| Formula | Symmetry | Case | Functional | Remark | Result |
|---|---|---|---|---|---|
| yttrium sesquioxide | Ia$\bar{3}$ | at the lattice parameters of In$_2$O$_3$ | DFT (r2SCAN) | - | harmonic mean of the directional hole effective masses 2.421 m_e |
| palmierite-type strontium orthovanadate | - | - | vdW-DF | doubtful | harmonic mean of the directional hole effective masses 2.215 m_e |
| In$_2$AlP$_3$ | P3m1 | +1.6% strain applied along the [0001] axis | DFT-PBE | - | harmonic mean of the directional hole effective masses 0.193 m_e; E(ε) − E(0) 2.121 meV per atom; σ$_{uniaxial}$ (tensile > 0) 1.862 GPa |
| LiGaSn2O6 | R3 | - | revPBE+D3(BJ) | - | harmonic mean of the directional hole effective masses 2.066 m_e |
| InAlO$_3$ | C2/m | - | DFT-PBEsol | doubtful | harmonic mean of the directional hole effective masses 4.629 m_e |
| NaHZr$_2$O$_5$ | Cm | - | DFT-PBEsol | - | harmonic mean of the directional hole effective masses 1.648 m_e |
| ordered In$_{0.6}$Al$_{0.4}$P$_{0.6}$As$_{0.4}$ | Cm | ε$_{biax}$ = +0.75% in the (001) plane | DFT-PBEsol | - | harmonic mean of the directional hole effective masses 0.172 m_e; E(ε) − E(0) 0.942 meV per atom; mean in-plane stress (negative in compression) 0.843 GPa |
| Al$_6$PAs$_5$ | P3m1 | - | DFT-PBEsol | - | harmonic mean of the directional hole effective masses 0.256 m_e |
| Ga$_3$YN$_4$ | Cm | - | DFT-PBEsol | - | harmonic mean of the directional hole effective masses 1.688 m_e |
| TiSi2O6 | C2 | -3.6% uniaxial strain along [010], other dimensions held | DFT-PBE | - | harmonic mean of the directional hole effective masses 2.671 m_e; E(ε) − E(0) 3.954 meV per atom; σ$_{uniaxial}$ (tensile > 0) -1.966 GPa |
| ZrGe3O8 | Immm | - | DFT-PBEsol | - | harmonic mean of the directional hole effective masses 1.552 m_e |
| BeZn$_2$SSe$_2$ | P3m1 | - | DFT-PBEsol | - | harmonic mean of the directional hole effective masses 0.312 m_e; G$_H$ 33.71 GPa; Young's modulus (Voigt–Reuss–Hill average) 87.51 GPa; elastic stiffness coefficient c$_{11}$ 117.4 GPa; elastic stiffness coefficient c$_{12}$ 48.63 GPa |